Computed values

[DFT-r2SCAN] TlAgTiMg (F-43m): volume = 19.2 Å3/atom
[SCAN] PtRuZrSi2 (I-4m2): volume = 15.3 Å3/atom
[DFT-PBE] Al5GaInAs7 (Cm), uniaxial strain ε = +2% along [010]: volume = 24.6 Å3/atom
[DFT-r2SCAN] Fe7Sn4 (P-6m2): volume = 15.7 Å3/atom
[MACE-MPA-0 (machine-learned potential)] TiCsSSe (Pmm2): volume = 34.7 Å3/atom
[PET-OMat-S (machine-learned potential)] GeBi2SeTe3 (Imm2): volume = 35.3 Å3/atom
[DFT-r2SCAN] Sc2YN3 (Immm), uniaxial strain ε = +1% along [100]: volume = 12.6 Å3/atom
[Stillinger-Weber (force field)] Hg6SeS2Te3 (P31m): volume = 29.6 Å3/atom
[PET-OMat-S (machine-learned potential)] HfGe2Si3N8 (Cm): volume = 9.9 Å3/atom
[PET-OMAD-S (machine-learned potential)] HfTa3 (P-6m2): volume = 18.8 Å3/atom
[PET-OMat-S (machine-learned potential)] TiNbCo4Al2 (Pmm2), +2% uniaxial strain along [001]: volume = 13.1 Å3/atom
[CHGNet 0.3.0 (machine-learned potential)] Ba2FeNbO6 (P4/mmm) (remark: not the ground state): volume = 14.0 Å3/atom
[DFT-PBEsol] Sn2GePb (P3m1): volume = 32.8 Å3/atom
[PW91] D022 vanadium trialuminide: volume = 14.8 Å3/atom
[DFT-PBE] Ga2PAs (P3m1), -3% biaxial strain in the (10-10) plane: volume = 21.6 Å3/atom
[DFT-PBE] Cr4YSi2 (P42/mnm): volume = 14.3 Å3/atom
[MACE-MPA-0 (machine-learned potential)] In4PAs3 (Pmm2): volume = 28.9 Å3/atom
[DFT-PBE] WHfO5 (I4mm), at 1.5 gigapascals: volume = 19.4 Å3/atom
[DFT-PBE] MgSiAs2 (Pna21): volume = 24.2 Å3/atom
[DFT-r2SCAN] rock-salt yttrium bismuthide: volume = 31.7 Å3/atom
[DFT-PBE] Ga2Zn3Pt3 (Pmm2): volume = 15.2 Å3/atom
[DFT (LDA)] Hf3S4Se2 (P-3m1): volume = 21.5 Å3/atom
[DFT-PBEsol] NbTaC2 (P4/mmm), at 10 gigapascals: volume = 10.7 Å3/atom
[PET-OMAD-S (machine-learned potential)] Ga4In2NSb5 (P3m1): volume = 27.5 Å3/atom